Computed values

GaAl7O12 [R-3] / r²SCAN / mean linear thermal expansion at 300 K in the full quasi-harmonic approximation by r2SCAN 5.9 10⁻⁶/K / share of the positive part of the expansion at 300 K that modes with a negative Grüneisen parameter cancel, by r2SCAN 0.00 %
AgZn2AlS4 [I-42m] / r²SCAN / mean linear thermal expansion at 300 K in the full quasi-harmonic approximation by r2SCAN 7.1 10⁻⁶/K / share of the positive part of the expansion at 300 K that modes with a negative Grüneisen parameter cancel, by r2SCAN 8 %